DFT results

AgBiCo₂F₈ in Cmmm by r²SCAN+U shifted to the HSE06 gap => optical absorption edge at 1 μm⁻¹ (direct transitions only) 4.20 eV, computed E_onset − Eg 0.27 eV, optical absorption edge at 10 μm⁻¹ (direct transitions only) 5.71 eV, coefficient of direct absorption for 589 nm light 0.00 per μm, maximum theoretical PV efficiency for a 0.5-micrometer-thick absorber (direct absorption only) 0.0 %